DFT results

Q: What does r2SCAN give for Mg₂Ir₅GaSi₂ [P4/mbm, no. 127]?
A: The real part ε_1 of the complex permittivity for 633 nm light is -1.5 and the absorptive part ε_2 of the complex permittivity for 633 nm light is 14.

Task: estimate the r2SCAN result for Sr₄CuAu₃ [Pmm2, no. 25].
Answer: real part ε_1 of the complex permittivity for 633 nm light -4.9 and absorptive part ε_2 of the complex permittivity for 633 nm light 9.0

Q: What does r2SCAN give for PdRh₂Te₂ [Ibam, no. 72]?
A: The real part ε_1 of the complex permittivity for 633 nm light is -1.7 and the absorptive part ε_2 of the complex permittivity for 633 nm light is 23.

Q: What does r2SCAN give for S phase (MgCuAl₂)?
A: The real part ε_1 of the complex permittivity for 633 nm light is -6.6 and the absorptive part ε_2 of the complex permittivity for 633 nm light is 33.

Q: What does r2SCAN+rVV10 give for V₂CS₂ [R3̄m, no. 166]?
A: The real part ε_1 of the complex permittivity for 633 nm light is 14 and the absorptive part ε_2 of the complex permittivity for 633 nm light is 18.

Q: What does r2SCAN give for Sr₂NiRh₃Ga₄ [P4̄m2, no. 115]?
A: The real part ε_1 of the complex permittivity for 633 nm light is -8.3 and the absorptive part ε_2 of the complex permittivity for 633 nm light is 16.

Q: What does r2SCAN give for Sc₄OsHg₃ [P4/mmm, no. 123]?
A: The real part ε_1 of the complex permittivity for 633 nm light is 4.7 and the absorptive part ε_2 of the complex permittivity for 633 nm light is 19.

Task: estimate the r2SCAN result for Sc2GaGe2 [Immm].
Answer: real part ε_1 of the complex permittivity for 633 nm light 0.63 and absorptive part ε_2 of the complex permittivity for 633 nm light 20